Calculated properties

Calculations on Si5CGe4 (Imm2, #44) ((001) plane strained biaxially by +1.5%) with DFT (PBEsol) yield a first-shell Si bond distance (max.) of 2.391 Å and an out-of-plane strain ε_⊥ for the (001) orientation of -1.211 %.
Calculations on PtNiSn2 (P-3m1, #164) with r2SCAN meta-GGA (remark: doubtful: it includes the strain energy of another functional's geometry) yield a heat of formation of -0.5 eV per atom.
Calculations on Ga2AlP3 (I-4m2) (+2% biaxial strain in the (110) plane, other dimensions held) with HSE06@PBE yield a calculated smallest valence-to-conduction band gap at the same k-point of 2.513 eV.
Calculations on KFeZrF7 (Cmcm, #63) with r2SCAN meta-GGA yield a largest on-site spin moment of 3.730 μB.
With DFT (PBEsol), we obtain for V3Fe (Fm-3m, #225) a mean atomic volume of 12 Å3/atom.
Calculations on LiBaP (P-6m2) with PBE0 yield a calculated bandgap of 2.1 eV.
Calculations on LaScAl2O6 (P4/mmm, #123) with DFT-LDA yield a hole effective mass (harmonic mean over directions) of 0.819 m0, a Hill-averaged shear modulus G_H of 135.0 GPa, a Hill-averaged Young's modulus of 337.5 GPa, a c11 of 393.4 GPa and a c12 of 157.3 GPa.
With DFT (PBEsol), we obtain for Ca2Ge (P63/mmc) an a-axis lattice constant of 5.063 Å, a cell length c of 6.918 Å, a crystal density of 3.304 g/cc and a mean distance to the closest neighbouring atom of 3.081 Å.
With revPBE, we obtain for CdTiH3F3 (Pmmm) (-2.4% uniaxial strain along [010]) a density of states within about 0.2 eV of the Fermi energy of 0.107 states/eV per atom, a spin polarization near E_F of 68.90 % and a largest on-site spin moment of 0.381 μB.
With DFT (PBE), we obtain for TiTaCN (R3m, #160) (at 6 GPa) a density of states within about 0.2 eV of the Fermi energy of 0.312 states/eV per atom and an average band velocity magnitude at E_F of 7.131 10⁵ m/s.
With DFT (PBE), we obtain for MnZnS2 (Cm, #8) a shortest center-to-vertex distance in the Mn coordination polyhedron of 2.342 Å and a first-shell Mn bond distance (max.) of 2.412 Å.
Calculations on ordered Cd0.5Zn0.5Se (Pmc2_1, #26) with DFT (PBE) yield a lowest q = 0 optical phonon frequency ν_opt (minus sign if imaginary) of 38.72 1/cm.